Within r2SCAN ΔSCF on r2SCAN+rVV10 geometries, a surface O atom (bonded to 2 Hf, and to Hf of the adsorbate; 0.1 Å below the adsorbate-free surface's top heavy atom) beside intact adsorbed HfCp(NMe2)3 on fluorinated m-HfO₂(001) with 7.6 bridging F/nm² (coverage 0.95 per nm²) (remark: its lab check passed, but had no case like this; one of several forms of this termination; the surface is metastable, as it has a lower form) is found to have a core-level O 1s binding energy (from the vacuum level of the adsorbate-free surface, calibrated to one measured line) of 536.03 eV, a core-level O 1s binding-energy shift (relative to the substrate's own line) of -0.41 eV, an initial-state part of the O 1s shift (relative to the substrate's own line) of -0.41 eV and a final-state (screening) part of the O 1s shift (relative to the substrate's own line) of 0.00 eV.

Within HSE06, F on the O site next to a vacancy on the O sublattice in α-quartz silicon(IV) oxide (P3₂21) (net spin 0 μB at charge +1 and 1 μB at charge 0) (remark: one vibration describes it poorly; such barriers missed their lab check, and real ones can be far lower) is found to have a Marcus capture barrier (electron capture at charge +1) of 0.03 eV and a Marcus capture barrier (hole capture at charge 0) of 0.84 eV.